{"formula": "α-Al2O3", "sg": "R-3c", "case": "Y on Al's site next to Zn on Al's site, charge 0, spin 1/2, about C1 symmetry", "xc": "HSE06 hybrid DFT", "sum of Al atomic spin populations [electrons]": -0.02, "sum of O atomic spin populations [electrons]": 1.00, "sum of Y atomic spin populations [electrons]": 0.01, "sum of Zn atomic spin populations [electrons]": 0.01}
{"formula": "wurtzite AlN", "sg": "P63mc", "case": "Ge on Al's site next to Zn on Al's site, charge -1, spin 1/2, about C1 symmetry", "xc": "HSE06 hybrid DFT", "remark": "this charge is never the stable one", "sum of Al atomic spin populations [electrons]": 0.18, "sum of Ge atomic spin populations [electrons]": 0.28, "sum of N atomic spin populations [electrons]": 0.54, "sum of Zn atomic spin populations [electrons]": 0.00}
{"formula": "ferroelectric orthorhombic hafnium dioxide", "case": "nitrogen incorporated on the oxygen sublattice next to aluminum incorporated on the hafnium sublattice (N_O–Al_Hf), charge state -1, total spin 1/2, O site with CN = 3 (avg. O–Hf 2.10 Å), point group ≈ C1", "xc": "r²SCAN on HSE06 geometries", "remark": "the electron may be partly the host's own", "sum of Al atomic spin populations [electrons]": -0.01, "sum of Hf atomic spin populations [electrons]": -0.01, "sum of N atomic spin populations [electrons]": 0.85, "sum of O atomic spin populations [electrons]": 0.16}
{"formula": "m-zirconium oxide", "case": "carbon incorporated on the oxygen sublattice next to aluminum incorporated on the zirconium sublattice (C_O–Al_Zr), charge state +2, total spin 1/2, O site with CN = 3 (avg. O–Zr 2.09 Å), point group ≈ C1", "xc": "PBEsol on HSE06 geometries", "sum of Al atomic spin populations [electrons]": 0.03, "sum of C atomic spin populations [electrons]": 0.46, "sum of O atomic spin populations [electrons]": 0.30, "sum of Zr atomic spin populations [electrons]": 0.21}